Calculated properties

[r2SCAN] beta1-Cu3Al (Fm-3m): bare Drude plasma energy = 9.29 eV, lowest plasmon frequency = 2.46 eV, transparency window width above the plasmon energy = 0.01 eV, plasmonic quality factor −ε1/ε2 at 633 nm = 10, αs (opaque sample) = 18 %, light transmittance τv of a 10 nm layer = 76 %
[r2SCAN] TiRhIrIn (I-4m2): bare Drude plasma energy = 4.63 eV, minimum unscreened plasma energy over polarizations = 1.90 eV, lowest plasmon frequency = 13.03 eV, αs (opaque sample) = 43 %, light transmittance τv of a 10 nm layer = 16 %, energy width ΔE of the hyperbolic window = 1.02 eV
[r2SCAN] VNiPt2 (I4/mmm): bare Drude plasma energy = 4.03 eV, αs (opaque sample) = 34 %, light transmittance τv of a 10 nm layer = 9 %, average interband ε₂ between 800 and 2500 nm = 55
[r2SCAN] Y3AlN2 (P6_3/mmc): bare Drude plasma energy = 3.67 eV, minimum unscreened plasma energy over polarizations = 1.30 eV, lowest plasmon frequency = 13.00 eV, plasmonic quality factor −ε1/ε2 at 633 nm = 0.30, αs (opaque sample) = 52 %, light transmittance τv of a 10 nm layer = 50 %
[r2SCAN] Ca8IrGa2 (C2/m): bare Drude plasma energy = 1.97 eV, minimum unscreened plasma energy over polarizations = 1.89 eV, lowest plasmon frequency = 10.61 eV, plasmonic quality factor −ε1/ε2 at 633 nm = 0.28, αs (opaque sample) = 46 %, light transmittance τv of a 10 nm layer = 33 %
[r2SCAN] Ni4BiSb12 (Im-3): bare Drude plasma energy = 4.07 eV, lowest plasmon frequency = 15.98 eV, plasmonic quality factor −ε1/ε2 at 633 nm = 0.14, αs (opaque sample) = 33 %, light transmittance τv of a 10 nm layer = 15 %, average interband ε₂ between 800 and 2500 nm = 51
[r²SCAN+rVV10] rock-salt SmBi: bare Drude plasma energy = 2.36 eV, lowest plasmon frequency = 12.73 eV, αs (opaque sample) = 58 %, light transmittance τv of a 10 nm layer = 33 %, average interband ε₂ between 800 and 2500 nm = 12
[r2SCAN] Y5SnS4 (I4/m): bare Drude plasma energy = 4.44 eV, minimum unscreened plasma energy over polarizations = 4.25 eV, lowest plasmon frequency = 17.21 eV, αs (opaque sample) = 50 %, light transmittance τv of a 10 nm layer = 55 %, energy width ΔE of the hyperbolic window = 0.00 eV
[r2SCAN] Ba2Au7Bi (P-4m2): bare Drude plasma energy = 3.83 eV, minimum unscreened plasma energy over polarizations = 2.33 eV, plasmonic quality factor −ε1/ε2 at 633 nm = 0.47, αs (opaque sample) = 41 %, light transmittance τv of a 10 nm layer = 35 %, energy width ΔE of the hyperbolic window = 0.00 eV
[r2SCAN] SrMgZn2Ga (Imm2): bare Drude plasma energy = 5.56 eV, minimum unscreened plasma energy over polarizations = 5.10 eV, lowest plasmon frequency = 11.60 eV, plasmonic quality factor −ε1/ε2 at 633 nm = 0.23, αs (opaque sample) = 36 %, light transmittance τv of a 10 nm layer = 26 %
[r²SCAN+rVV10] BaZrSb2 (R-3m): bare Drude plasma energy = 2.27 eV, minimum unscreened plasma energy over polarizations = 1.99 eV, lowest plasmon frequency = 10.32 eV, αs (opaque sample) = 58 %, light transmittance τv of a 10 nm layer = 46 %, energy width ΔE of the hyperbolic window = 0.00 eV
[r2SCAN] Ag4In2Ga (P3m1): bare Drude plasma energy = 7.28 eV, minimum unscreened plasma energy over polarizations = 7.03 eV, lowest plasmon frequency = 10.20 eV, plasmonic quality factor −ε1/ε2 at 633 nm = 1.3, αs (opaque sample) = 18 %, light transmittance τv of a 10 nm layer = 22 %